| Crystal | Theory | Remark | Result |
|---|---|---|---|
| Co₂AlSi₂ (01-11) on orthorhombic BaTiO₃ (010) | r²SCAN+rVV10 | - | shortest distance across 1.79 Å; interface dipole 1.13 eV |
| Mo (110) deposited on Si₃N₄ (10−10) (β-silicon nitride type) | r²SCAN+rVV10 | this method failed its lab check | work of separation 3.41 J/m²; work of adhesion (at most twice the metal's surface energy) 3.41 J/m²; contact angle 89 degrees |
| Pmmn CuTe(001) on I4/mmm Ba2ZrS4(001) | r²SCAN+rVV10 with HSE06 band edges | this method failed a lab check: a barrier's change between two metals on one substrate | electron barrier 0.82 eV; hole barrier 0.54 eV |
| Pt(111) on V-ended SrVO3(001) (cubic perovskite structure) | r²SCAN+rVV10 | this method failed its lab check | work of separation 1.12 J/m²; work of adhesion (at most twice the metal's surface energy) 1.12 J/m²; contact angle 118 degrees |
| Hf₂Ge (101) on RbTmO₂ (10-11) | r²SCAN+rVV10 | - | shortest distance across 1.96 Å; interface dipole 4.56 eV |
| TiCr2 on GaP(001) | r²SCAN with HSE06 band edges | this method failed its lab check | electron barrier 1.09 eV; hole barrier 1.15 eV |
| Cmcm ZrSi(010) on Pa-3 CoS2(100) | r²SCAN+rVV10 | - | work of separation 1.71 J/m²; shortest distance across 2.47 Å; contact potential -0.25 eV |
| Pd2Si on GaP(110) | r²SCAN with HSE06 band edges | this method failed a lab check: a barrier's change between two contacts on one III–V crystal; this method failed a lab check: a barrier's change between two nitrides or other such compounds on Si or Ge | electron barrier 1.29 eV; hole barrier 0.94 eV |
| Nb (100) on ZnAs (100) | r²SCAN+rVV10 | - | shortest distance across 2.55 Å; interface dipole -1.32 eV |
| Fd-3m Bi2Ir2O7(100) on Ia-3 In2O3(100) | r²SCAN+rVV10 with HSE06 band edges | this method failed a lab check: a barrier's change between two metals on one substrate | electron barrier -0.05 eV; hole barrier 2.65 eV |
| CaWO₄ (101) grown on LaCuO₂ (01-12) | r²SCAN+rVV10 with HSE06 band edges | - | valence offset (film less substrate) -2.02 eV; conduction offset (film less substrate) -0.26 eV |
| MgAl₂O₄ (100) grown on tetragonal PbTiO₃ (100) | r²SCAN+rVV10 with HSE06 band edges | - | valence offset (film less substrate) -1.62 eV; conduction offset (film less substrate) 2.79 eV |